Calculated properties

Q: What does rev-vdW-DF2//r2SCAN+rVV10 give for the reaction N-H* + Ru(EtCp)(dmpd) → N-Ru(dmpd)* + EtCpH (Ru(EtCp)(dmpd) = (2,4-dimethylpentadienyl)(ethylcyclopentadienyl)ruthenium) on NH2/NH-terminated amorphous Si3N4 (4.3 NH2/nm², 4.3 NH/nm²) (1.16 nm² cell) (remark: r2SCAN+rVV10 missed its lab check on barriers; crowded by its periodic images; its edge-sharing tetrahedra may be unusually reactive; one patch of a glass that a learned potential made; the slab has a lower form)?
A: The barrier height measured from the adsorbed state is 2.00 eV and the ΔETS (vs. separated reactants) is 1.17 eV.

Q: What does ωB97M-V//ωB97X-D3(BJ) give for gaseous AlCl(NHMe) (name: chloro(methylamido)aluminium)?
A: The contribution of aluminum 3s atomic orbitals to the molecular orbital that loses an electron on vertical ionization is 44 %, the contribution of aluminum 3p atomic orbitals to the molecular orbital that loses an electron on vertical ionization is 28 %, the contribution of chlorine 3p atomic orbitals to the molecular orbital that loses an electron on vertical ionization is 12 %, the contribution of nitrogen 2p atomic orbitals to the molecular orbital that loses an electron on vertical ionization is 5 %, the share of the vertical-ionization hole orbital not accounted for by the isolated atoms' occupied shells is 6 % and the RMS radius of the vertically ionized orbital is 1.8 Å.